First-principles data

formula  method  remark  electronic dielectric constant  static dielectric constant
amorphous Sb26Ge12S49Se13  r²SCAN+rVV10  a learned potential made the glass  6.80  15.1
amorphous Si-Ca-O-N (cation ratio Si:Ca = 71:29, N/(N+O) = 0.66)  r²SCAN+rVV10  a learned potential made the glass  3.55  10.4
amorphous Ge–Sb–Se (18 at.% Ge, 20 at.% Sb and 62 at.% Se)  r²SCAN+rVV10  a learned potential made the glass  8.36  19.3
amorphous B0.197C0.803:H (24 at.% H, density 2.814 g/cm³)  r²SCAN+rVV10  a learned potential made the glass; the glass is under strong stress  8.92  10.0
amorphous Ge–Se (48 at.% Ge and 52 at.% Se)  r²SCAN+rVV10  a learned potential made the glass  11.0  21.5
amorphous Si-B-O-N (cation ratio Si:B = 79:21, N/(N+O) = 0.2)  r²SCAN+rVV10  a learned potential made the glass; the cells have voids  2.41  4.36
amorphous HfSrOx (Hf:Sr = 74:26)  r²SCAN+rVV10  a learned potential made the glass  3.97  16.5
amorphous B57Mg31Si12 oxide  r²SCAN+rVV10  a learned potential made the glass  2.39  5.44
amorphous silicon germanium zirconium oxide (Si0.58Ge0.3Zr0.12O2)  r²SCAN+rVV10  a learned potential made the glass; the cells have voids  2.50  5.33
amorphous SnGaInZnOx (Sn:Ga:In:Zn = 42:29:15:14)  r²SCAN+rVV10  a learned potential made the glass  4.13  14.6
amorphous TiHfAlOx (Ti:Hf:Al = 55:27:18)  r²SCAN+rVV10  a learned potential made the glass  4.76  21.6
amorphous Si9C (density 2.368 g/cm³)  r²SCAN+rVV10  a learned potential made the glass  17.1  18.3